Computed values

| Formula | Symmetry | Functional | Result |
|---|---|---|---|
| Ni3In | P63/mmc | PET-OMat-S (machine-learned potential) | lowest optical phonon frequency at Γ (imaginary shown as negative) 79.31 cm-1 |
| GaIn₂P₂Sb | P3m1, No. 156 | hybrid DFT (HSE06) | K0 60 GPa |